Computed values

OFR2 predicts that SrCu₂In₅ in #12 has a density of states N(E) averaged over approximately E_F ± 0.2 eV of 0.311 states/eV per atom.
GGA-PBEsol predicts that the (110) surface of RhNiCuGa in F-43m (4.1 Å film) has a density of states N(E) averaged over approximately E_F ± 0.2 eV of 1.026 states/eV per atom.
vdW-DF3-opt2 predicts that the (100) surface of V3W2Mo3 in Immm (6.1 Å film) has a density of states N(E) averaged over approximately E_F ± 0.2 eV of 1.069 states/eV per atom.
GGA-PBEsol predicts that the (10-10) surface of D019 Ti3Sn in P63/mmc (5.1 Å film) has a density of states N(E) averaged over approximately E_F ± 0.2 eV of 1.902 states/eV per atom.
HSE predicts that a FeNi₂(101̄0) slab in #189 (film thickness 17.6 Å) (remark: doubtful: the cells may be in different spin or electronic states, so their differences needn't come from the stated change) has a density of states N(E) averaged over approximately E_F ± 0.2 eV of 0.331 states/eV per atom, a spin polarisation near the Fermi level of -29.94 % and a maximum local spin moment of 3.361 μB.
GGA-PBEsol predicts that a slab cut parallel to the (001) plane of Y₂Pt₆Al (about 12 Å thick, orientation given in the ordered crystal's axes, with palladium in place of the outermost platinum) has a density of states N(E) averaged over approximately E_F ± 0.2 eV of 0.387 states/eV per atom.
HSE gives the (10-10) surface of Ca3Mg4Y2 in P-3m1 (9.5 Å film) a density of states N(E) averaged over approximately E_F ± 0.2 eV of 0.855 states/eV per atom.
r²SCAN gives a RuPt₃(110) slab in #123 (film thickness 3.9 Å) (remark: doubtful) a density of states N(E) averaged over approximately E_F ± 0.2 eV of 1.085 states/eV per atom.
rMS-RPBEl gives a LiCu₂Si(110) slab in #225 (film thickness 4.0 Å) (remark: doubtful) a density of states N(E) averaged over approximately E_F ± 0.2 eV of 0.266 states/eV per atom.
GGA-PBEsol predicts that the (11-20) surface of Ba2N in R-3m (5.9 Å film) has a density of states N(E) averaged over approximately E_F ± 0.2 eV of 0.630 states/eV per atom.
GGA-PBEsol predicts that the (001) surface of Y4Ge2N in I4/mmm (15.1 Å film) has a density of states N(E) averaged over approximately E_F ± 0.2 eV of 0.626 states/eV per atom.
HSE gives In₂Te in #12 a density of states N(E) averaged over approximately E_F ± 0.2 eV of 0.294 states/eV per atom.
HSE predicts that a (001) film of Mg2Pd4Sn3 (about 9 Å thick ({0001} on the underlying hexagonal axes), with Pb for the outermost Sn) has a density of states N(E) averaged over approximately E_F ± 0.2 eV of 0.338 states/eV per atom.
r²SCAN gives the (110) surface of Mg3HfNi4 in P4/mmm (4.3 Å film) a density of states N(E) averaged over approximately E_F ± 0.2 eV of 0.580 states/eV per atom.
GGA-PBEsol gives a slab cut parallel to the (100) plane of CaCo₂Si₂ (~10 Å thick, outermost Co replaced by Zn) a density of states N(E) averaged over approximately E_F ± 0.2 eV of 0.598 states/eV per atom.
r²SCAN predicts that a ScNi₂Sb(101̄0) slab in #194 (film thickness 3.6 Å) has a density of states N(E) averaged over approximately E_F ± 0.2 eV of 0.561 states/eV per atom.
mBEEF predicts that a Pd₃AuSb₈(0001) slab in #148 (film thickness 7.5 Å) has a density of states N(E) averaged over approximately E_F ± 0.2 eV of 0.621 states/eV per atom.
mBEEF gives a (010)-oriented surface of CoAsS (cobalt arsenic sulfide) in #31 (film thickness 18.1 Å) a density of states N(E) averaged over approximately E_F ± 0.2 eV of 0.123 states/eV per atom.
GGA-PBEsol gives an AgCu₂Al₄(101̄1) slab in #166 (film thickness 12.0 Å) a density of states N(E) averaged over approximately E_F ± 0.2 eV of 0.353 states/eV per atom.
GGA-PBEsol predicts that CsVS3 in P-1 has a density of states N(E) averaged over approximately E_F ± 0.2 eV of 0.386 states/eV per atom, a spin polarisation near the Fermi level of -36.90 % and a maximum local spin moment of 0.397 μB.
r2SCAN+D3(BJ) gives TaWS₃Se in #8 a density of states N(E) averaged over approximately E_F ± 0.2 eV of 0.440 states/eV per atom.
PBEsol+U gives GdSi (gadolinium monosilicide) in #62 a density of states N(E) averaged over approximately E_F ± 0.2 eV of 0.608 states/eV per atom, a spin polarisation near the Fermi level of -18.59 % and a maximum local spin moment of 6.969 μB.
HSE predicts that the (100) surface of MnAg3S4 in I-42m (14.0 Å film) has a density of states N(E) averaged over approximately E_F ± 0.2 eV of 0.231 states/eV per atom, a spin polarisation near the Fermi level of 98.39 % and a maximum local spin moment of 3.331 μB.
GGA-PBEsol gives a slab cut parallel to the (100) plane of YMnSiN (about 7 Å thick, orientation given in the ordered crystal's axes, with cobalt in place of the outermost manganese) a density of states N(E) averaged over approximately E_F ± 0.2 eV of 0.319 states/eV per atom, a spin polarisation near the Fermi level of 19.41 % and a maximum local spin moment of 1.703 μB.